Simulation summary

* amorphous In-Zn oxide (In:Zn = 1:5), Zn atom (bonded to 4 O; 2.84 Å from the defect) at interstitial H (charge -1; as a hydroxyl; nearest metals Zn at 2.4 Å, Zn at 2.5 Å, Zn at 2.7 Å, Zn at 2.8 Å and Zn at 2.8 Å): DFT (r2SCAN) (remark: such values missed their lab check; a learned potential made the glass; it may ionize in a larger cell; metals trap two of the electrons, and in HSE06 such forms are almost never as stable as charge +1) QCC C_Q for Zn-67 15.3 MHz, EFG tensor asymmetry 0.87
* Ga-Zn-O in the amorphous phase (Ga:Zn at. ratio 1:5), Zn atom (bonded to 4 O; 3.88 Å from the defect) at an O vacancy (charge 0; the missing O was bonded to 1 Ga and 2 Zn; nearest metals Ga at 1.5 Å, Zn at 1.5 Å, Zn at 1.8 Å, Ga at 3.1 Å and Zn at 3.2 Å): DFT (r2SCAN) (remark: such values missed their lab check; a learned potential made the glass) QCC C_Q for Zn-67 25.2 MHz, EFG tensor asymmetry 0.86
* a-In–Ga–Zn–O with cation ratio In:Ga:Zn = 1:4:1, Zn atom (bonded to 4 O at 1.87 to 2.09 Å), no defects, quench #5: HSE06 on r2SCAN geometries (remark: such values missed their lab check; a learned potential made the glass) QCC C_Q for Zn-67 26.4 MHz
* a-In–Ga–Zn–O with cation ratio In:Ga:Zn = 2:1:3, Zn atom (bonded to 3 O; to 4 O without the defect; 1.91 Å from the defect) at an O vacancy (charge 0; the missing O was bonded to 1 Ga and 3 Zn; nearest metals Ga at 1.6 Å, Zn at 1.7 Å, Zn at 1.9 Å, Zn at 2.4 Å and Zn at 3.4 Å): HSE06 on r2SCAN geometries (remark: such values missed their lab check; a learned potential made the glass) QCC C_Q for Zn-67 17.4 MHz
* Ga-Zn-O in the amorphous phase (Ga:Zn at. ratio 1:2), Zn atom (bonded to 4 O; 2.53 Å from the defect) at interstitial H (charge +1; as a hydroxyl; nearest metals Ga at 2.4 Å, Zn at 2.4 Å, Zn at 2.5 Å, Zn at 2.9 Å and Zn at 3.0 Å): HSE06 on r2SCAN geometries (remark: such values missed their lab check; a learned potential made the glass; includes a lasting rearrangement of the glass) QCC C_Q for Zn-67 23.6 MHz
* amorphous In-Ga-Zn oxide (In:Ga:Zn = 2:1:2), Zn atom (bonded to 5 O; 3.73 Å from the defect) at an O vacancy holding one H (charge +1; as H on metal; the missing O was bonded to 1 Ga and 3 Zn; nearest metals Zn at 2.0 Å, Zn at 2.2 Å, Ga at 2.3 Å, Zn at 2.7 Å and Zn at 3.3 Å): DFT (r2SCAN) (remark: such values missed their lab check; a learned potential made the glass) QCC C_Q for Zn-67 7.1 MHz, EFG tensor asymmetry 0.54
* a-In–Ga–Zn–O with cation ratio In:Ga:Zn = 1:1:4, Zn atom (bonded to 4 O; to 5 O without the defect; 2.85 Å from the defect) at interstitial H (charge -1; as a hydroxyl; nearest metals Zn at 2.5 Å, In at 2.6 Å, Zn at 2.9 Å, In at 2.9 Å and Zn at 3.4 Å): DFT (r2SCAN) (remark: such values missed their lab check; a learned potential made the glass; metals trap two of the electrons, and in HSE06 such forms are almost never as stable as charge +1; includes a lasting rearrangement of the glass) QCC C_Q for Zn-67 -32.8 MHz, EFG tensor asymmetry 0.55
* In-Zn-O in the amorphous phase (In:Zn at. ratio 1:1), Zn atom (bonded to 4 O at 1.92 to 2.04 Å), no defects, quench #7: HSE06 on r2SCAN geometries (remark: such values missed their lab check; a learned potential made the glass) QCC C_Q for Zn-67 18.9 MHz
* Ga-Zn-O in the amorphous phase (Ga:Zn at. ratio 1:1), Zn atom (bonded to 5 O; to 4 O without the defect; 2.38 Å from the defect) at interstitial H (charge -1; as a hydroxyl; nearest metals Zn at 2.4 Å, Zn at 2.5 Å, Ga at 2.6 Å, Ga at 2.8 Å and Zn at 3.0 Å): LAK on r2SCAN geometries (remark: such values missed their lab check; a learned potential made the glass; metals trap two of the electrons; includes a lasting rearrangement of the glass) QCC C_Q for Zn-67 -21.7 MHz
* amorphous In-Zn oxide (In:Zn = 1:2), Zn atom (bonded to 4 O at 1.94 to 2.27 Å), defect-free, quenched sample 3: HSE06 on r2SCAN geometries (remark: such values missed their lab check; a learned potential made the glass) QCC C_Q for Zn-67 35.0 MHz
* Ga-Zn-O in the amorphous phase (Ga:Zn at. ratio 5:1), Zn atom (bonded to 4 O; 3.67 Å from the defect) at interstitial H (charge -1; as a hydroxyl; nearest metals Ga at 2.4 Å, Ga at 2.6 Å, Zn at 2.7 Å, Ga at 3.0 Å and Ga at 3.2 Å): DFT (r2SCAN) (remark: such values missed their lab check; a learned potential made the glass; metals trap two of the electrons; includes a lasting rearrangement of the glass) QCC C_Q for Zn-67 12.2 MHz, EFG tensor asymmetry 0.87
* a-In–Ga–Zn–O with cation ratio In:Ga:Zn = 1:3:6, Zn atom (bonded to 4 O; 3.52 Å from the defect) at an O vacancy holding one H (charge +1; as H on metal; the missing O was bonded to 1 Ga and 3 Zn; nearest metals Zn at 1.7 Å, Zn at 2.1 Å, Ga at 2.7 Å, Zn at 2.7 Å and Ga at 3.5 Å): HSE06 on r2SCAN geometries (remark: such values missed their lab check; a learned potential made the glass) QCC C_Q for Zn-67 20.4 MHz